Calculated properties

Q: What does r2SCAN give for cubic PtCuZnAl intermetallic (space group #216)?
A: The D(E$_{F}$) is 0.26 per eV per atom.

Q: What does r2SCAN+U shifted to the HSE06 gap give for pyroxene SrCoGe$_{2}$O$_{6}$?
A: The n (λ = 589 nm, E at 10° to c) is 1.84, the RI at 589 nm (along b) is 1.87 and the refractive index n at 26° from [100] (λ = 589 nm) is 1.89.

Q: What does r2SCAN give for tetragonal CaPdGaGe$_{2}$ (calcium palladium gallium germanide) (space group #107)?
A: The spectral width of the indefinite-permittivity range is 0.00 eV and the average interband ε₂ between 800 and 2500 nm is 63.

Task: estimate the r2SCAN result for tetragonal BaMgAg$_{2}$In intermetallic (space group #119).
Answer: (ρλ)_max (worst transport axis) 25.9 ×10⁻¹⁶ Ω m²

Task: estimate the r2SCAN+rVV10 result for CH5B9Br5Cs (space group P4/nmm).
Answer: minimum C–H interatomic distance 1.08 Å, minimum B–H interatomic distance 1.18 Å, nearest-neighbour B–B distance 1.68 Å, minimum B–Br interatomic distance 1.94 Å and minimum Cs–Br interatomic distance 3.79 Å

Q: What does r2SCAN give for trigonal SrCa$_{2}$O$_{3}$ (strontium calcium oxide) (space group #164)?
A: The pressure derivative of the band gap is -5.2 meV/GPa, the calculated ∂E$_{g}$/∂(ln V) is 0.56 eV, the calculated dE_g^dir/d ln V is 0.91 eV and the bulk modulus under hydrostatic loading is 108 GPa.

Q: What does r2SCAN give for Ba5SrCa5 (space group P-6m2)?
A: The average Bader volume of Ba is 52.6 Å^3, the average Bader volume of Sr is 79.7 Å^3 and the average Bader volume of Ca is 58.2 Å^3.

Q: What does r2SCAN give for hexagonal PbNb$_{3}$S$_{6}$ (lead niobium sulfide) (space group #193)?
A: The PDOS(E$_{F}$) of lead 6s orbitals per eV per atom of Pb is 0.003, the PDOS(E$_{F}$) of lead 6p orbitals per eV per atom of Pb is 0.091, the PDOS(E$_{F}$) of niobium 4d orbitals per eV per atom of Nb is 0.77 and the PDOS(E$_{F}$) of sulfur 3p orbitals per eV per atom of S is 0.077.